formula	case	functional	remark	result
SiI₄ adsorbed at the bare (0001) face of α-Al₂O₃	intact molecule, surface coverage 0.73 nm^-2	rev-vdW-DF2//r2SCAN+rVV10	not checked against measurements; at best metastable, as a reacted form is lower in r2SCAN+rVV10	adsorption energy (negative if bound) -0.94 eV
bare Ru(0001)	C atom (in C14H16Ru; bonded to 3 C and Ru; one of 2 alike) of reacted Ru(EtCp)2 (split into C14H16Ru (on Ru) and 2 × H (on Ru)), coverage 0.99 per nm²	PBEsol ΔSCF on r2SCAN+rVV10 geometries	not checked against measurements; other products may be lower; the hole is probably overscreened in this small cell	core-level C 1s binding-energy shift (relative to C bonded to 3 C and Ru in gaseous Ru(EtCp)2, after adding the adsorbate-free surface's work function) 0.21 eV
GaN (P63mc) at a doping level of 1.2×10²¹ cm⁻³ (2.78% substitution of N by Si)	periodically repeated neutral dopants, lattice constants fixed at the undoped r2SCAN values, no SOC	HSE06 on r2SCAN geometries	not checked against measurements; one dopant per cell can't show mixed charge states	number of free carriers per dopant in the host's bands 0.00
gas-phase reaction Mo(NtBu)2Me2 → Mo(NtBu)2Me + Me	-	r2SCAN-D4//PBE0-D3(BJ)	-	bond dissociation enthalpy at 298 K 278.6 kJ/mol
amorphous InGaZnO4 (cooled at 3 K/ps)	In atom (bonded to 6 O; 2.65 Å from the defect) at interstitial H (charge -1; as a hydroxyl; nearest metals In at 2.5 Å, In at 2.5 Å, In at 2.7 Å, Zn at 2.8 Å and Zn at 2.8 Å)	r²SCAN	not checked against measurements; a learned potential made the glass; it may ionize in a larger cell; metals trap two of the electrons, and in HSE06 such forms are almost never as stable as charge +1; includes a lasting rearrangement of the glass; without the cell's charged background, about 0.2 eV higher per unit of positive charge; with the core hole its sign may differ	initial-state In 1s binding-energy shift (relative to its element's mean in the defect-free film) 0.12 eV; initial-state In 1s binding-energy shift (relative to the same atom without the defect) -0.25 eV
gaseous ZrCl3(OAc)⁻	doublet, anion of: (acetato)trichlorozirconium	ωB97X-D3(BJ)	-	smallest Cl-Zr-O angle 86 degrees; largest Cl-Zr-O angle 143 degrees; O-Zr-O angle 58 degrees
the reaction CH2CHOH* → CH2COH* + H* on Rh(111)	-	r2SCAN+rVV10//rev-vdW-DF2	not checked against measurements; the slab's lower magnetic state isn't used	reaction energy (each species adsorbed separately) -0.26 eV
N2 adsorbed on N-terminated ε-TaN(10-11)	-	rev-vdW-DF2	-	shortest bond from adsorbate N to surface Ta 2.01 Å; N-N bond length within the adsorbate 1.36 Å